First-principles data

compound; space group; method; distance to the next valence band [eV]
AuCs2BrF8; Immm, #71; r2SCAN meta-GGA; 0.45
barium bromapatite (Ba5P3O12Br); -; r2SCAN meta-GGA; 0.00
TaCs3Te4; I-43m, #217; r2SCAN+rVV10; 0.00
CdP6N12H4; Cmce, #64; r2SCAN meta-GGA; 0.00
CsAlCr2O8; C2/m; r2SCAN meta-GGA; 0.23
brenkite (Ca2CO3F2); -; r2SCAN meta-GGA; 0.00
Rb3Sb2Br9; P21/c, #14; r2SCAN+rVV10; 0.00
CaMgZnF6; P-31c; r2SCAN meta-GGA; 0.00
LuHCl2; P63/mmc, #194; r2SCAN+rVV10; 0.35
BiBaLiS3; P21/m, #11; r2SCAN+rVV10; 0.18
InY2K3S6; C2/m, #12; r2SCAN+rVV10; 0.00
Ag2RbPSe4; I-42m, #121; r2SCAN+rVV10; 0.93
AlSe; P63/mmc, #194; r2SCAN+rVV10; 0.88
ZnCaNa2As2; Pmc21, #26; r2SCAN meta-GGA; 0.03
C2Cl6; Pnma, #62; r2SCAN+rVV10; 0.00
HgK2Rb2Sb2; R-3m, #166; r2SCAN+rVV10; 0.00
Rb3OsH7; Fmm2; r2SCAN meta-GGA; 0.00
Y6Sr2RaO12; P-6, #174; r2SCAN meta-GGA; 0.00
Ca2As2O7; P-1, #2; r2SCAN meta-GGA; 0.10
ordered RbSnSb0.5As0.5; P3m1, #156; r2SCAN+rVV10; 0.17
elpasolite-type GaNaK2F6; Fm-3m, #225; r2SCAN meta-GGA; 0.00
CuSrSF; P4/nmm, #129; r2SCAN meta-GGA; 0.00
ordered Rb0.2K0.8Br; Immm, #71; r2SCAN+rVV10; 0.00
C3H5CuIN3S; P21/c, #14; r2SCAN+rVV10; 0.00
In2MgF4; C2/c, #15; r2SCAN meta-GGA; 1.95
RuCs2O2F4; C2/m, #12; r2SCAN meta-GGA; 1.62
iridarsenite (IrAs2); P21/c; r2SCAN meta-GGA; 0.00
Ac3CeCs3S8; R-3m, #166; r2SCAN+rVV10; 0.01
NaAgCO3; C2/c; r2SCAN meta-GGA; 0.00
BaK2I4; C2/m, #12; r2SCAN+rVV10; 0.01
La5O4F7; C2, #5; r2SCAN meta-GGA; 0.02
monoclinic NbPrO4; -; r2SCAN meta-GGA; 0.08